{"compound": "Mn₂FePtNi₄Pd₄", "space_group": "No. 1", "method": "PBEsol", "volume [A^3/atom]": 13}
{"compound": "Sr₂Ag₂PSb", "space_group": "No. 187", "method": "r2SCAN", "volume [A^3/atom]": 26}
{"compound": "Y4Pt4GaSn", "space_group": "P4/mbm", "method": "PBEsol", "volume [A^3/atom]": 21}
{"compound": "Sr₄Zn₃Ga", "space_group": "No. 25", "method": "PBEsol", "volume [A^3/atom]": 30}
{"compound": "YHfTaO₆", "space_group": "No. 163", "method": "SevenNet-l3i5 (machine-learned potential)", "volume [A^3/atom]": 13}
{"compound": "BeHg₃S₄", "space_group": "No. 215", "system": "at 0.5 GPa", "method": "PBEsol", "volume [A^3/atom]": 22}
{"compound": "Hf₃Mn₂Ag", "space_group": "No. 123", "system": "at 5 GPa", "method": "PBEsol", "volume [A^3/atom]": 16}
{"compound": "Au2CdSiS2Se2", "space_group": "Fmm2", "method": "BLYP+D3", "volume [A^3/atom]": 24}